Simulation summary

Nb incorporated on the Si sublattice in 4H-SiC (lowest-energy configuration for each charge state) was studied in DD-r2SCAN (remark: not checked against measurements), where its relaxation volume (charge 0) equals 8.6 Å³, its slope of the formation energy with tensile biaxial strain in the (001) plane (charge 0) equals -292 meV/%, its slope of the formation energy with tensile strain under uniaxial stress along [100] (charge 0, minimum over orientations) equals -127 meV/% and its slope of the formation energy with tensile strain under uniaxial stress along [100] (charge 0, maximum over orientations) equals -95 meV/%.